[HSE06] wurtzite AlN (space group P63mc), S on N's site next to Zr on Al's site, charge 0, spin 1, about C3v symmetry, nucleus: N with 4 Al at 1.92 to 1.96 Å and 1 Zr at 2.46 Å, 2.46 Å from the atom with the most spin: isotropic ¹⁴N hfcc = -1.30 MHz, dipolar hyperfine coupling T of ¹⁴N (A∥ = A_iso + 2T) = -0.69 MHz, ¹⁴N NQCC = 0.41 MHz, electric field gradient asymmetry parameter = 0.00, Voronoi atomic spin population ρ = 0.068 electrons, integrated s spin density inside the atomic PAW sphere = -0.001 electrons